orthorhombic WTi3O8 (Cmmm, no. 65), neutral V(Ti) center (site 1 of 2), 24-atom cell, from the pure elements by PW91 => defect formation energy 3.92 eV